When cyclo[CH2CH2CH2CHCH]* → cyclo[CH2CH2CHCHCH]* + H* on CsCl-type RuSi(110) with mixed Ru/Si termination is calculated with rev-vdW-DF2, the d_TS(C-H), breaking bond is 1.67 Å, the ν‡ (magnitude of the imaginary frequency, fixed slab) is 709 cm-1, the Bader charge on the adsorbate in the transition state (net) is -0.21 e and the ΔE_ZPE‡ for the forward reaction is -0.14 eV.

When HfO2:Ca (Pca2₁, 3.12% cation-site substitution, 1.56% of O sites vacant for charge balance) (clamped to the polar phase's (111) plane at +1% biaxial strain, in its own lowest orientation, one quasi-random Hf31CaO63 cell) is calculated with r²SCAN+rVV10 (remark: not checked against measurements), the ΔE relative to the polar Pca2_1 film is 0.0 meV per formula unit.

We ran PBEsol on r²SCAN+rVV10 geometries on polar o-HfO2 (101) (bulk Pmn2_1, free-standing slab, 6 cation layers) (indexed on a 3.4 × 5.1 × 3.8 Å cell, with 1 × (OH⁻ added on the positive face and H⁺ added on the negative face) per 26 Å² cell, faces named by its polarization as cut) (remark: not checked against measurements; the film left that phase as it relaxed, and what it became depends on the search; sensitive to the arrangement of H) and found that its ΔE_vac (P+ surface minus P− surface) is 0.41 eV.

When initially clean TiN(100) after adsorption of 11.2 H atoms per nm² (0.71 nm² cell) is calculated with RPBE//r²SCAN+rVV10 (remark: a rebuilt layer, which a real surface needn't reach), the electronic work function is 2.43 eV and the Δφ vs. the unmodified surface is -0.20 eV.

When orthorhombic Ru2Si (Pnma) is calculated with r²SCAN + SOC + Boltzmann transport (remark: the same calculation in r2SCAN missed its lab check; the mean free path is too short for Boltzmann transport to be reliable), the electron-phonon resistivity at 373 K along [100] is 81.1 μΩ cm, the phonon-limited electrical resistivity along b at 373 K is 34.8 μΩ cm, the ρ_c(373 K), phonon-limited is 72.1 μΩ cm and the phonon-limited electrical resistivity at 373 K, averaged over directions is 54.6 μΩ cm.

When the P21/c monoclinic phase of ZrO2 with Co dopants at 3.12% of cation sites and charge-neutralizing O vacancies at 1.56% of sites (stress-free, one quasi-random Zr31CoO63 cell) is calculated with r²SCAN+rVV10 (remark: not checked against measurements), the shortest axis of the pseudocubic unit cell is 5.135 Å, the intermediate axis length of the pseudocubic unit cell is 5.217 Å and the largest of the three pseudocubic cell lengths is 5.296 Å.

When hcp Ru(10-11) with a flat, clean surface (cut with its top layer 0.34 Å above the next, 105 Å² surface cell) is calculated with r²SCAN + Boltzmann transport (remark: this method missed its lab check), the 1 - p (0 for a specular surface) is 0.522, the resistivity size-effect coefficient per surface, Δρ × t, thick-film limit, average over current directions is 4.71 μΩ cm nm, the one surface's contribution to (ρ − ρ_0)d in a thick film with current along [1-210] is 3.97 μΩ cm nm, the one surface's contribution to (ρ − ρ_0)d in a thick film with current along [10-1-2] is 5.45 μΩ cm nm, the 1 - p, unrelaxed (0 for a specular surface) is 0.526 and the surface-scattering contribution to the resistivity–thickness product per surface, thick-film limit, for fully diffuse scattering (p = 0) is 9.01 μΩ cm nm.

When an O atom (bonded to 2 In, 1 Ga and 1 Zn; 3.33 Å from the defect) at interstitial H (charge +1; as a hydroxyl; nearest metals Ga at 2.5 Å, Zn at 2.5 Å, Zn at 2.7 Å, Ga at 2.8 Å and Ga at 3.0 Å) in glassy InGaZnO4 is calculated with HSE06 on r²SCAN geometries (remark: such values missed their lab check; a learned potential made the glass; includes a lasting rearrangement of the glass), the NQCC C_Q for ¹⁷O is -3.03 MHz.